Formula  Symmetry  Case  Theory  Result
cubic YRu4As12  Im-3  -  PBEsol  near-Fermi-level density of states (DOS, window half-width ≈ 0.4 eV) 0.373 states/eV per atom
trigonal TiSn3NbS10  P3m1  neutral missing tin atom (V_Sn) (site 1 of 3), 45 atoms/cell  LDA  near-Fermi-level density of states (DOS, window half-width ≈ 0.4 eV) 0.454 states/eV per atom
Hf2Zr2CN3  P3m1  Sn substituting for Zr (next to 6 N), 1 in 8  r2SCAN  near-Fermi-level density of states (DOS, window half-width ≈ 0.4 eV) 0.274 states/eV per atom
rhombohedral Li2SrAg2P2  R-3m  sulfur replacing phosphorus (S_P), 1 of 8 replaced  MS-B86bl  near-Fermi-level density of states (DOS, window half-width ≈ 0.4 eV) 0.142 states/eV per atom
Ni2AuZn  P4/mmm  -  GAM  near-Fermi-level density of states (DOS, window half-width ≈ 0.4 eV) 1.026 states/eV per atom; spin polarization near the Fermi level -36.00 %; maximum atom-resolved spin moment 0.240 μB
tetragonal Au4Ag3Al  P4/mmm  neutral missing gold atom (V_Au) (12-fold site), 32 atoms/cell  r2SCAN  near-Fermi-level density of states (DOS, window half-width ≈ 0.4 eV) 0.275 states/eV per atom
In8P3Sb5  P4mm  -  HSE12s  near-Fermi-level density of states (DOS, window half-width ≈ 0.4 eV) 0.337 states/eV per atom
CaMg2Cu2  C2/m  neutral B interstitial, 45-atom cell  HSE06  near-Fermi-level density of states (DOS, window half-width ≈ 0.4 eV) 0.380 states/eV per atom
Mn5Si3-type Zr5Si3  -  chromium replacing zirconium (Cr_Zr) (8-fold site), 1 of 20 replaced  PBEsol  near-Fermi-level density of states (DOS, window half-width ≈ 0.4 eV) 0.566 states/eV per atom
Cu  Fm-3m  Co substituting for Cu, 6.25% Co  PBEsol  near-Fermi-level density of states (DOS, window half-width ≈ 0.4 eV) 0.479 states/eV per atom; spin polarization near the Fermi level -32.35 %; total spin magnetic moment of the cell 0.917 μB; maximum atom-resolved spin moment 1.020 μB
Ga3Al2N2SbP2  Cm  -  LDA  near-Fermi-level density of states (DOS, window half-width ≈ 0.4 eV) 0.103 states/eV per atom
spinel FeV2O4  -  titanium replacing vanadium (Ti_V), 1 of 8 replaced  r2SCAN  near-Fermi-level density of states (DOS, window half-width ≈ 0.4 eV) 0.556 states/eV per atom; spin polarization near the Fermi level -99.48 %; total spin magnetic moment of the cell 1 μB; maximum atom-resolved spin moment 3.586 μB